| crystal | case | theory | remark | thermodynamic threshold energy at 0 K [eV] |
|---|---|---|---|---|
| gas-phase ion-pair formation e⁻ + SiMe(SiH3) → Si(SiH3)⁺ + CH3⁻ + e⁻ | - | CCSD(T)//ωB97X-D3(BJ) | not checked against measurements | 10.62 |
| gas-phase C2H4⁺ formation via e⁻ + GaF3(C2H4) → GaF3 + C2H4⁺ + 2e⁻ | - | PBE0-D3(BJ)//ωB97X-D3(BJ) | not checked against measurements | 10.93 |
| H-atom loss on electron ionization of gaseous ZrH3(SH) (products: ZrH2(SH)⁺ + H + 2 e⁻) | - | B2GP-PLYP-D3(BJ)//ωB97X-D3(BJ) | not checked against measurements | 10.13 |
| the gas-phase dissociative ionization e⁻ + MgEtCl → MgCl⁺ + C2H5 + 2 e⁻ | - | CCSD(T)//ωB97X-D3(BJ) | not checked against measurements | 10.15 |
| gas-phase dissociative ionization e⁻ + CuCp(CO) → Cu(CO) + Cp⁺ + 2 e⁻ | - | B2GP-PLYP-D3(BJ)//ωB97X-D3(BJ) | not checked against measurements | 12.29 |
| gas-phase electron-impact dissociative ionization SnCl3(NiPr2) + e⁻ → Cl⁺ + SnCl2(NiPr2) + 2e⁻ | - | PBE0-D3(BJ)//ωB97X-D3(BJ) | not checked against measurements | 16.19 |
| ScCl3⁻ + CO channel of dissociative attachment to ScCl3(CO) in the gas phase | - | r²SCAN-D4//ωB97X-D3(BJ) | not checked against measurements | -1.13 |
| gas-phase dissociative ionization e⁻ + GaH(OMe)2 → GaH(OMe) + OCH3⁺ (rearranged) + 2 e⁻ | - | CCSD(T)//ωB97X-D3(BJ) | not checked against measurements | 11.15 |
| gas-phase EI fragmentation SnCl3(OAc) + e⁻ → [OAc]⁺ (rearrangement ion) + SnCl3 + 2e⁻ | - | ωB97M-V//ωB97X-D3(BJ) | not checked against measurements | 11.29 |
| Br-atom loss on electron ionization of gaseous GeCl2Br (products: GeCl2⁺ + Br + 2 e⁻) | - | r²SCAN-D4//ωB97X-D3(BJ) | not checked against measurements | 11.61 |
| gas-phase dissociative electron attachment e⁻ + Si(CH2tBu)(OMe)3 → Si(OMe)3⁻ + CH2tBu | - | PBE0-D3(BJ)//ωB97X-D3(BJ) | not checked against measurements | 2.55 |
| the gas-phase dissociative ionization e⁻ + Ga(C5Me5)Me2 → GaMe2⁺ + C5Me5 + 2 e⁻ | - | B2GP-PLYP-D3(BJ)//ωB97X-D3(BJ) | not checked against measurements | 8.74 |
| formation of a rearranged MoH2Cl2⁺ ion via e⁻ + MoH2Cl3 → MoH2Cl2⁺ + Cl + 2e⁻ in the gas phase | - | CCSD(T)//ωB97X-D3(BJ) | not checked against measurements; a ground state's spin is unsure | 12.05 |
| gas-phase dissociative electron attachment e⁻ + MnCpF → MnF⁻ + Cp | - | r²SCAN-D4//ωB97X-D3(BJ) | not checked against measurements | 2.15 |
| formation of the TiF2⁺/OH⁻ ion pair in electron collisions with free TiF2(OH) molecules | - | r²SCAN-D4//ωB97X-D3(BJ) | not checked against measurements | 11.45 |
| dissociation of gas-phase NbF5(AsH3) on electron capture into neutral F and a loose fragment complex of overall formula NbF4(AsH3)⁻ | - | r²SCAN-D4//ωB97X-D3(BJ) | not checked against measurements; a ground state's spin is unsure | 4.37 |
| gas-phase negative ion formation via e⁻ + PH2 → PH⁻ + H | - | B2GP-PLYP-D3(BJ)//ωB97X-D3(BJ) | not checked against measurements | 2.29 |
| the gas-phase dissociative ionization e⁻ + Mo(NtBu)Me2 → MoMe2 + NtBu⁺ (rearranged) + 2 e⁻ | - | r²SCAN-D4//ωB97X-D3(BJ) | not checked against measurements | 10.24 |
| gas-phase dissociative ionization e⁻ + NEt3 → CH3CH2N(CH2)CH2CH3⁺ + CH3 + 2 e⁻ | parent molecule: triethylamine | PBE0-D3(BJ)//ωB97X-D3(BJ) | - | 8.59 |
| the gas-phase dissociative ionization e⁻ + In(SiH3)2 → In(SiH3) + SiH3⁺ + 2 e⁻ | - | B2GP-PLYP-D3(BJ)//ωB97X-D3(BJ) | not checked against measurements | 9.25 |
| the gas-phase dissociative ionization e⁻ + Si(OMe)3(OiPr) → Si(OMe)3⁺ + OiPr + 2 e⁻ | - | r²SCAN-D4//ωB97X-D3(BJ) | not checked against measurements | 11.27 |
| gas-phase dissociative ionization e⁻ + MeCpH → MeCp + H⁺ + 2 e⁻ | parent molecule: 1-methylcyclopentadiene | ωB97M-V//ωB97X-D3(BJ) | - | 16.83 |
| gas-phase dissociative electron attachment e⁻ + AcOnBu → CH3CH2CH2CH2O + CH3CO⁻ | parent molecule: butyl acetate | PBE0-D3(BJ)//ωB97X-D3(BJ) | not checked against measurements | 3.83 |
| the gas-phase dissociative ionization e⁻ + Mg(iPr)Cl → Mg(iPr)⁺ + Cl + 2 e⁻ | - | B2GP-PLYP-D3(BJ)//ωB97X-D3(BJ) | not checked against measurements | 11.03 |
| gas-phase dissociative ionization e⁻ + GeHMe2Cl → GeHMeCl⁺ + CH3 + 2 e⁻ | - | ωB97M-V//ωB97X-D3(BJ) | not checked against measurements | 10.77 |
| dissociative electron capture by gaseous SOF3 to give SF3 + O⁻ | - | CCSD(T)//ωB97X-D3(BJ) | not checked against measurements | 2.60 |
| gas-phase electron-impact dissociative ionization IrOBr4 + e⁻ → O⁺ + IrBr4 + 2e⁻ | - | B2GP-PLYP-D3(BJ)//ωB97X-D3(BJ) | not checked against measurements; a ground state's spin is unsure | 16.90 |
| gas-phase dissociative electron attachment e⁻ + AlMe(NEtMe) → AlMe + NEtMe⁻ | - | B2GP-PLYP-D3(BJ)//ωB97X-D3(BJ) | not checked against measurements | 1.84 |
| gas-phase ion-pair formation e⁻ + Ge(NMe2)2 → Ge(NMe2)⁺ + NMe2⁻ + e⁻ | - | PBE0-D3(BJ)//ωB97X-D3(BJ) | not checked against measurements | 8.87 |
| ion-pair production in the gas phase (e + COF2 → FCO⁺ + F⁻ + e) | - | CCSD(T)//ωB97X-D3(BJ) | not checked against measurements | 11.15 |
| gas-phase dissociative ionization e⁻ + SiH2(NMe3) → SiH2⁺ + NMe3 + 2 e⁻ | - | B2GP-PLYP-D3(BJ)//ωB97X-D3(BJ) | not checked against measurements | 10.31 |
| gas-phase dissociative electron attachment e⁻ + ReO3Me → ReO2Me + O⁻ | - | B2GP-PLYP-D3(BJ)//ωB97X-D3(BJ) | not checked against measurements | 5.37 |